Simulation summary

According to DFT (PBEsol), Ga2AlP3 [#36] (+0.8% biaxial strain in the (100) plane) has a cell length a of 3.825 Å, a b-axis lattice constant of 20.11 Å, a unit-cell edge length c of 6.376 Å, a mass density of 3.512 g/cm^3, an average nearest-neighbor distance of 2.362 Å and a smallest first-neighbour distance of gallium of 2.359 Å.

According to DFT (PBE), Tb3Fe2Cu2Pb4 [#12] has a cell length a of 16.45 Å, a b-axis lattice constant of 4.490 Å, a unit-cell edge length c of 7.203 Å and a β (conventional cell) of 113.5 degrees.